{"formula": "monoclinic intermetallic AgCuIn6 (110)", "sg": "C2/m, No. 12", "case": "slab thickness = 11.7 Å", "xc": "PBEsol", "surface energy [J/m²]": 0.45}